PdBi₂O₄ [I4cm], relaxed using the r2SCAN functional by LAK + Boltzmann transport with a constant relaxation time (remark: the same calculation in r2SCAN missed its lab check on Hall coefficients for a constant mean free path; it has a gap, or nearly one, in some functional, so may be no metal) -> ordinary RH (B ∥ a, B → 0, 295 K) 12.9 ×10⁻¹⁰ m³/C, weak-field ordinary Hall constant at 295 K for a c-axis field (positive if hole-like) -75.8 ×10⁻¹⁰ m³/C, directionally averaged low-field Hall coefficient R0 at T = 295 K -16.6 ×10⁻¹⁰ m³/C
Lu2Zn17 [R-3m], r2SCAN structure by PBEsol + Boltzmann transport with a constant mean free path (remark: the same calculation in r2SCAN missed its lab check; the mean Hall coefficient's sign depends on the scattering that is assumed) -> ordinary RH (B ∥ a, B → 0, 295 K) 1.24 ×10⁻¹⁰ m³/C, weak-field ordinary Hall constant at 295 K for a c-axis field (positive if hole-like) 3.65 ×10⁻¹⁰ m³/C, directionally averaged low-field Hall coefficient R0 at T = 295 K 2.04 ×10⁻¹⁰ m³/C